DFT results

CdSeTeZn (R3m), p-type carriers; HSE06 with spin–orbit coupling; (PF/τ)_max (300 K, abs(S) ≥ 100 μV/K) 3.2 ×10¹⁰ W/(m K² s)
InSbTe2 (R3m), p-type carriers; HSE06 with spin–orbit coupling; largest ratio of power factor to scattering time at room temperature 12 ×10¹⁰ W/(m K² s); largest ratio of power factor to scattering time at 600 K 35 ×10¹⁰ W/(m K² s); largest ratio of power factor to scattering time at 900 K 62 ×10¹⁰ W/(m K² s)
AuLiMgSn (F-43m), p-type carriers; HSE06 with spin–orbit coupling; largest ratio of power factor to scattering time at room temperature 0.0058 ×10¹⁰ W/(m K² s); largest ratio of power factor to scattering time at 600 K 0.099 ×10¹⁰ W/(m K² s); largest ratio of power factor to scattering time at 900 K 0.51 ×10¹⁰ W/(m K² s)
CdTe2Zn (P-4m2), electron carriers; HSE06 with spin–orbit coupling; largest ratio of power factor to scattering time at room temperature 1.3 ×10¹⁰ W/(m K² s); largest ratio of power factor to scattering time at 600 K 3.5 ×10¹⁰ W/(m K² s); largest ratio of power factor to scattering time at 900 K 8.7 ×10¹⁰ W/(m K² s)
Al6Cd4MoO16 (I-43m), p-type carriers; r2SCAN with spin–orbit coupling (remark: The holes are so heavy that they may hop rather than move in bands, which the calculation assumes); largest ratio of power factor to scattering time at room temperature 9.9 ×10¹⁰ W/(m K² s); largest ratio of power factor to scattering time at 600 K 10 ×10¹⁰ W/(m K² s); largest ratio of power factor to scattering time at 900 K 9.1 ×10¹⁰ W/(m K² s)
CH4CsN3 (Pnma), electron carriers; r2SCAN with spin–orbit coupling; largest ratio of power factor to scattering time at room temperature 31 ×10¹⁰ W/(m K² s); largest ratio of power factor to scattering time at 600 K 44 ×10¹⁰ W/(m K² s); largest ratio of power factor to scattering time at 900 K 49 ×10¹⁰ W/(m K² s)
CuSSe2SrY (Cmcm), electron carriers; r2SCAN with spin–orbit coupling; largest ratio of power factor to scattering time at room temperature 3.6 ×10¹⁰ W/(m K² s); largest ratio of power factor to scattering time at 600 K 10 ×10¹⁰ W/(m K² s); largest ratio of power factor to scattering time at 900 K 18 ×10¹⁰ W/(m K² s)
Si7C (P-43m), electrons; r2SCAN with spin–orbit coupling (remark: The undoped crystal's own electrons and holes change the coefficient by 10 μV/K or more up to 10¹⁹ per cm³ at 300 K, up to 10²⁰ at 600 K and up to 10²⁰ at 900 K, and the second set's often at heavier doping and lower temperature too. Those values, of which some even have their sign reversed, hang on the overlap, and on giving electrons and holes the same relaxation time. r2SCAN can close a real gap. HSE06 gives these bands a gap of 0.20 eV); largest ratio of power factor to scattering time at room temperature 3.5 ×10¹⁰ W/(m K² s); largest ratio of power factor to scattering time at 600 K 14 ×10¹⁰ W/(m K² s); largest ratio of power factor to scattering time at 900 K 30 ×10¹⁰ W/(m K² s)
Rb2Te5 (C2/m), p-type carriers; r2SCAN with spin–orbit coupling (remark: The undoped crystal's own electrons and holes change the coefficient by 10 μV/K or more up to 10¹⁸ per cm³ at 600 K and up to 10¹⁹ at 900 K, and the second set's often at heavier doping and lower temperature too. Those values, of which some even have their sign reversed, hang on the gap, and on giving electrons and holes the same relaxation time. r2SCAN usually makes a gap too narrow. HSE06 gives these bands a gap of 0.76 eV); largest ratio of power factor to scattering time at room temperature 13 ×10¹⁰ W/(m K² s); largest ratio of power factor to scattering time at 600 K 30 ×10¹⁰ W/(m K² s); largest ratio of power factor to scattering time at 900 K 42 ×10¹⁰ W/(m K² s)
2H-MoS2, p-type carriers; r2SCAN with spin–orbit coupling (remark: The undoped crystal's own electrons and holes change the coefficient by 10 μV/K or more up to 10¹⁸ per cm³ at 900 K, and the second set's often at heavier doping and lower temperature too. Those values hang on the gap, and on giving electrons and holes the same relaxation time. r2SCAN usually makes a gap too narrow. HSE06 gives these bands a gap of 1.46 eV); largest ratio of power factor to scattering time at room temperature 3.7 ×10¹⁰ W/(m K² s); largest ratio of power factor to scattering time at 600 K 11 ×10¹⁰ W/(m K² s); largest ratio of power factor to scattering time at 900 K 19 ×10¹⁰ W/(m K² s)
Ba2SrSeO6 (Fm-3m), electrons; HSE06 with spin–orbit coupling; (PF/τ)_max (300 K, abs(S) ≥ 100 μV/K) 2.8 ×10¹⁰ W/(m K² s); (PF/τ)_max (600 K, abs(S) ≥ 100 μV/K) 20 ×10¹⁰ W/(m K² s)
C3H4LiN7O (P-1), p-type carriers; HSE06 with spin–orbit coupling; largest ratio of power factor to scattering time at room temperature 13 ×10¹⁰ W/(m K² s); largest ratio of power factor to scattering time at 600 K 17 ×10¹⁰ W/(m K² s); largest ratio of power factor to scattering time at 900 K 19 ×10¹⁰ W/(m K² s)
InS3Si (C2/m), electron carriers; HSE06 with spin–orbit coupling; largest ratio of power factor to scattering time at room temperature 12 ×10¹⁰ W/(m K² s); largest ratio of power factor to scattering time at 600 K 35 ×10¹⁰ W/(m K² s); largest ratio of power factor to scattering time at 900 K 58 ×10¹⁰ W/(m K² s)
Hg2Te3Zn (Cc), electron carriers; r2SCAN with spin–orbit coupling (remark: The undoped crystal's own electrons and holes change the coefficient by 10 μV/K or more up to 10¹⁸ per cm³ at 600 K and up to 10¹⁹ at 900 K, and the second set's often at heavier doping and lower temperature too. Those values hang on the gap, and on giving electrons and holes the same relaxation time. r2SCAN usually makes a gap too narrow. HSE06 gives these bands a gap of 0.38 eV); largest ratio of power factor to scattering time at room temperature 0.49 ×10¹⁰ W/(m K² s); largest ratio of power factor to scattering time at 600 K 1.7 ×10¹⁰ W/(m K² s); largest ratio of power factor to scattering time at 900 K 3.8 ×10¹⁰ W/(m K² s)
YWN3 (R3c), electrons; r2SCAN with spin–orbit coupling; largest ratio of power factor to scattering time at room temperature 24 ×10¹⁰ W/(m K² s); largest ratio of power factor to scattering time at 600 K 45 ×10¹⁰ W/(m K² s); largest ratio of power factor to scattering time at 900 K 62 ×10¹⁰ W/(m K² s)
As4Mg2SiSn (I-4), electron carriers; HSE06 with spin–orbit coupling; (PF/τ)_max (300 K, abs(S) ≥ 100 μV/K) 9.2 ×10¹⁰ W/(m K² s); (PF/τ)_max (600 K, abs(S) ≥ 100 μV/K) 40 ×10¹⁰ W/(m K² s)